We ran a mean-field microkinetic model on r2SCAN+rVV10//rev-vdW-DF2 (worse than guessing on published processes) on thermal ALD of HfSi on Si-terminated HfSi(210) (axes b < c < a) from HfI4, then Si2H6 (doses: 10 Pa for 2 s then 100 Pa for 10 s, with 5 s purges) (remark: this model missed its lab check; some by-products' volatility is assumed; no growth of HfSi; that may be false, as this functional puts deposition too far uphill) and found that its net Hf loading per cycle at T = 400 °C is 0.00 atoms/nm² and its net Si loading per cycle at T = 400 °C is 0.00 atoms/nm².